First-principles data

We ran LDA on NiSn₂P₃ (Cm) and found that its density of states N(E) averaged over approximately EF ± 0.4 eV is 0.275 states/eV per atom.
We ran r2SCAN on Mn2Pd5Si (Pbam) (remark: not the ground state) and found that its density of states N(E) averaged over approximately EF ± 0.4 eV is 0.308 states/eV per atom, its spin polarization near EF is 8.35 % and its largest single-site spin moment (m_max) is 4.226 μB.
When C₆H₁₄AgN₄O₁₂ (P1̄) (+2% (001) biaxial strain, out-of-plane dimension fixed) is calculated with rVV10 (remark: doubtful: the average over energy may be far from the value at the Fermi level itself, and can even change the other way), the density of states N(E) averaged over approximately EF ± 0.4 eV is 0.110 states/eV per atom.
We ran SG4 on Zr₁₅Ru (Pm3̄m) and found that its density of states N(E) averaged over approximately EF ± 0.4 eV is 1.421 states/eV per atom.
We ran PBEsol on Mg4Sc6HfZr (I4/mmm) and found that its density of states N(E) averaged over approximately EF ± 0.4 eV is 1.119 states/eV per atom.
We ran r2SCAN+D3(BJ)-ATM on Y₆Au₄AlGa (Pmmm) and found that its density of states N(E) averaged over approximately EF ± 0.4 eV is 0.521 states/eV per atom and its ΔE vs. I4/mmm order is -3.603 meV/atom.
When TaNb₂MoCo₈ (P3m1) (pressure: 2.5 GPa) is calculated with rev-vdW-DF2, the density of states N(E) averaged over approximately EF ± 0.4 eV is 1.504 states/eV per atom, the spin polarization near EF is -1.99 % and the largest single-site spin moment (m_max) is 0.183 μB.
We ran HSE06 on pyrite-type palladium diselenide (pressure: 6 GPa) and found that its density of states N(E) averaged over approximately EF ± 0.4 eV is 0.450 states/eV per atom.
We ran LDA on MgPt2Ni (P4/mmm) (spins alternating (001) planes) and found that its density of states N(E) averaged over approximately EF ± 0.4 eV is 0.977 states/eV per atom and its largest single-site spin moment (m_max) is 0.000 μB.
When TaNbB₄ (Immm) is calculated with N12, the density of states N(E) averaged over approximately EF ± 0.4 eV is 0.325 states/eV per atom.
When CrAg5 (Cmmm) (spins 120° spiral) is calculated with LDA, the density of states N(E) averaged over approximately EF ± 0.4 eV is 0.392 states/eV per atom, the largest single-site spin moment (m_max) is 3.639 μB and the energy relative to the ferromagnetically initialized state is -1.147 meV per Cr atom.
When Ti₂Mn₃Au (P6₃/mmc) is calculated with AM05, the density of states N(E) averaged over approximately EF ± 0.4 eV is 1.024 states/eV per atom.